orthorhombic PtSi, (001)-oriented surface, 5.9 Å film / DFT (LDA) (remark: doubtful: it includes the strain energy of another functional's geometry) / surface energy: 1.93 J/m^2